{"formula": "LaAlGe (lanthanum aluminum germanide)", "sg": "P63/mmc, No. 194", "xc": "r²SCAN", "average Bader charge of La [e]": 1.32, "average Bader charge of Al [e]": 0.97, "average Bader charge of Ge [e]": -2.30}
{"formula": "MoGe", "sg": "P213, No. 198", "xc": "r²SCAN", "Mo–Ge nearest-neighbor distance [angstrom]": 2.49}
{"formula": "Sc2VInC", "sg": "P4/mmm, No. 123", "xc": "r²SCAN", "on-site magnetic moment m_V [μB]": 1.43, "on-site magnetic moment m_In [μB]": -0.10, "on-site magnetic moment m_C [μB]": -0.15}
{"formula": "RbK2TbV2O8", "sg": "P-3m1", "xc": "r²SCAN", "Vzz at the Rb nucleus [×10²¹ V/m²]": -3.25, "rubidium electric field gradient (EFG) asymmetry parameter": 0.00, "Rb quadrupolar coupling constant CQ (absolute value) [MHz]": 10.5, "highest NQR transition frequency for Rb [MHz]": 5.24, "Vzz at the K nucleus [×10²¹ V/m²]": -0.61, "potassium electric field gradient (EFG) asymmetry parameter": 0.00}
{"formula": "MoFeRhPt", "sg": "I-4m2", "xc": "r²SCAN", "average Bader charge of Mo [e]": 0.92, "average Bader charge of Fe [e]": 0.53, "average Bader charge of Rh [e]": -0.48, "average Bader charge of Pt [e]": -0.97}
{"formula": "AgB2PO6", "sg": "C2/c, No. 15", "xc": "r2SCAN+rVV10", "rate of change of the band gap with pressure [meV/GPa]": 97.1, "calculated change in band gap per unit volumetric strain [eV]": -3.74, "calculated volume deformation potential of the minimum direct band gap [eV]": -3.46, "bulk modulus −V(∂P/∂V) [GPa]": 38.5}
{"formula": "La5YP6", "sg": "C2/m, No. 12", "xc": "r2SCAN+rVV10", "average Bader charge of La [e]": 1.71, "average Bader charge of Y [e]": 1.88, "average Bader charge of P [e]": -1.74}
{"formula": "KNaTlI3", "sg": "P21/m, No. 11", "xc": "r2SCAN+rVV10", "E_f [eV/atom]": -1.2}
{"formula": "SrLa3Cu2O8", "sg": "Amm2", "xc": "r²SCAN", "average atomic basin volume of strontium from Bader analysis [Å3]": 15.8, "average atomic basin volume of lanthanum from Bader analysis [Å3]": 17.9, "average atomic basin volume of copper from Bader analysis [Å3]": 7.7, "average atomic basin volume of oxygen from Bader analysis [Å3]": 12.7}
{"formula": "LaGaSnGe", "sg": "Pmmm, No. 47", "xc": "r²SCAN", "Ga–Sn nearest-neighbor distance [angstrom]": 3.19, "La–Ge nearest-neighbor distance [angstrom]": 3.19}
{"formula": "Ti4CSe5", "sg": "C2/m", "xc": "r²SCAN", "wavelength of the reflectance dip [nm]": 470, "dip reflectance [%]": 31}
{"formula": "RbInSn2Cl6", "sg": "C2/c, No. 15", "xc": "r2SCAN+rVV10", "average Bader charge of Rb [e]": 0.88, "average Bader charge of In [e]": 0.78, "average Bader charge of Sn [e]": 1.26, "average Bader charge of Cl [e]": -0.70}
{"formula": "Sc4IrAl3", "sg": "Pmmm, No. 47", "xc": "r²SCAN", "ε2 at 3 eV excluding the intraband (Drude) term": 13, "ε2 at 5 eV excluding the intraband (Drude) term": 8.5}
{"formula": "Ca2ScPt3Ge4", "sg": "P-4m2, No. 115", "xc": "r²SCAN", "number of electrons in occupied 3d states per Sc atom": 1.9, "normalized first moment of the occupied Sc 3d projected density of states about EF [eV]": -1.87, "number of electrons in occupied 5d states per Pt atom": 9.0, "normalized first moment of the occupied Pt 5d projected density of states about EF [eV]": -3.75, "number of electrons in occupied 4s states per Ge atom": 1.5, "normalized first moment of the occupied Ge 4s projected density of states about EF [eV]": -8.75}
{"formula": "Ag3Zn2Al", "sg": "P4/mmm, No. 123", "xc": "r²SCAN", "real part of the dielectric constant at a wavelength of 633 nm": -7.3, "imaginary relative permittivity (2nk) at 633 nm": 21}
{"formula": "HfZrTiNiPd3As4", "sg": "Pm", "xc": "r²SCAN", "number of electrons in occupied 4p states per As atom": 3.8, "normalized first moment of the occupied As 4p projected density of states about EF [eV]": -4.20}
{"formula": "AlCr2VS6", "sg": "R3", "xc": "r²SCAN", "absolute difference between majority- and minority-spin VBM energies [eV]": 0.31, "width of the fully spin-polarized energy window above the CBM [eV]": 0.62}
{"formula": "BaPm2PtO5", "sg": "P4/mbm, No. 127", "xc": "r²SCAN", "Pt–O nearest-neighbor distance [angstrom]": 2.01, "Pm–O nearest-neighbor distance [angstrom]": 2.30, "Ba–O nearest-neighbor distance [angstrom]": 2.96}
{"formula": "ZrRhCuAl", "sg": "F-43m, No. 216", "xc": "r²SCAN", "mean atomic volume [Å^3/atom]": 15}
{"formula": "Ag7S2BrCl2", "sg": "Imm2, No. 44", "xc": "r²SCAN", "effective mass of electrons along the crystallographic c axis [m_0]": 0.24, "electron effective mass along b [m_0]": 0.32, "me*[100] [m_0]": 0.35}
{"formula": "Er3Ni13B2", "sg": "P6/mmm, No. 191", "xc": "r²SCAN", "Ni–B nearest-neighbor distance [angstrom]": 2.02, "dNN(Ni–Ni) [angstrom]": 2.40, "Er–B nearest-neighbor distance [angstrom]": 2.81, "Er–Ni nearest-neighbor distance [angstrom]": 2.81}
{"formula": "Mg2NiCu", "sg": "P4/mmm, No. 123", "xc": "r²SCAN", "C_abs/V of a small sphere in water (400–700 nm) [μm²/μm³]": 17, "C_abs/V of a small sphere in water (700–1350 nm) [μm²/μm³]": 3.9}
{"formula": "Rb4Pa3USe8", "sg": "R-3m, No. 166", "xc": "r2SCAN+rVV10", "number of electrons in occupied 4p states per Rb atom": 6.0, "normalized first moment of the occupied Rb 4p projected density of states about EF [eV]": -12.65, "number of electrons in occupied 6d states per Pa atom": 2.5, "number of electrons in occupied 5f states per Pa atom": 1.8, "normalized first moment of the occupied Pa 5f projected density of states about EF [eV]": -0.91, "number of electrons in occupied 6d states per U atom": 2.1}
{"formula": "Sc3Ni4Al2", "sg": "C2/m", "xc": "r²SCAN", "46 component of the elastic stiffness tensor in Voigt notation [GPa]": 11.7}
{"formula": "UH4I5", "sg": "I4, No. 79", "xc": "r2SCAN+rVV10 shifted to the HSE06 gap", "long-wavelength refractive index": 2.11, "optical permittivity ε_opt": 4.47, "index of refraction at 589 nm": 2.47, "static electronic birefringence": 0.091, "birefringence value (Δn) at λ = 589 nm": 0.508, "photon energy at which the direct absorption coefficient reaches 1 μm⁻¹ [eV]": 1.63}
{"formula": "CaNiAl6", "sg": "P4/mmm, No. 123", "xc": "r²SCAN", "3d-projected local density of states at the Fermi level per eV per calcium atom": 0.30, "3d-projected local density of states at the Fermi level per eV per nickel atom": 0.18, "3p-projected local density of states at the Fermi level per eV per aluminum atom": 0.29}
{"formula": "Mn4GaSe8", "sg": "F-43m, No. 216", "xc": "r²SCAN", "average atomic basin volume of manganese from Bader analysis [Å3]": 10.9, "average atomic basin volume of gallium from Bader analysis [Å3]": 15.3, "average atomic basin volume of selenium from Bader analysis [Å3]": 28.6}
{"formula": "Ba3AlS4Br", "sg": "Pnma, No. 62", "xc": "r2SCAN+rVV10", "effective hole mass parallel to b [m_0]": 0.97, "c-axis hole mass mh,c [m_0]": 1.5, "effective mass of holes in the a direction [m_0]": 6.3}
{"formula": "CsCuFe2Cl8", "sg": "C2/m, No. 12", "xc": "r2SCAN+U+rVV10", "electron DOS effective mass [m_0]": 8.4, "CB effective density of states at 300 K [per cm³]": 6.1e+20, "gap to the next-higher conduction band in the same spin channel [eV]": 0.04, "hole effective mass mh* [m_0]": 7.1, "hole DOS mass mdh [m_0]": 7.7, "effective DOS Nv (T = 300 K) [per cm³]": 5.3e+20}
{"formula": "CaPdCuP2", "sg": "I-4m2", "xc": "r²SCAN", "Vzz at the Ca nucleus [×10²¹ V/m²]": -0.48, "calcium electric field gradient (EFG) asymmetry parameter": 0.00, "Ca quadrupolar coupling constant CQ (absolute value) [MHz]": 0.476, "highest NQR transition frequency for Ca [MHz]": 0.102, "Vzz at the Cu nucleus [×10²¹ V/m²]": 0.12, "copper electric field gradient (EFG) asymmetry parameter": 0.00}
{"formula": "Y2Ir2Ag", "sg": "Immm, No. 71", "xc": "r²SCAN", "average Bader charge of Y [e]": 1.72, "average Bader charge of Ir [e]": -1.50, "average Bader charge of Ag [e]": -0.44}
{"formula": "LiTl2PuF6", "sg": "Pmmn", "xc": "r2SCAN+U", "Li–F nearest-neighbor distance [angstrom]": 1.86, "Pu–F nearest-neighbor distance [angstrom]": 2.24, "Tl–F nearest-neighbor distance [angstrom]": 2.61}